DFT results

Calculations on H2O adsorbed on hydroxylated monoclinic ZrO2(001) with 7.5 × 10¹⁴ bridging OH per cm² (non-dissociative adsorption, θ = 0.93 nm⁻²) with r2SCAN+rVV10 yield a d_min(O_ads-Zr_surf) of 2.38 Å, a shortest H···O hydrogen-bond distance in O-H···O, adsorbate as donor of 2.17 Å and a largest change in O–H bond distance upon adsorption of 0.016 Å.